First-principles data

Task: estimate the HSE06@PBE result for the ordered In0.25Ga0.25Al0.5P (010) surface (space group Cm, No. 8) (3.9 Å thick film).
Answer: ionization energy 6.23 eV

Q: What does GGA-PBE give for the (11-20) surface of TlBiTe2 (space group R-3m) (9.0 Å film)?
A: The ionization energy is 4.40 eV.

Task: estimate the GGA-PBEsol result for a neutral cadmium-on-copper antisite in CdCuSb (space group F-43m, No. 216) (24-atom host supercell, chemical potentials taken from the elemental phases).
Answer: defect formation energy 0.70 eV

Q: What does HSE06@PBE give for ordered Ga0.5Al0.5N (space group P3m1, No. 156)?
A: The calculated energy band gap is 4.20 eV.